First-principles data

Calculations on AlVSe2Te2 (Pm) with PBE+D3(BJ) yield a net magnetization of 0.2 μB/atom.
Calculations on a (11-20) slab of Co2Pd (P-3m1, No. 164) (5.3 Å thick) with PBE yield a net magnetization of 1.3 μB/atom.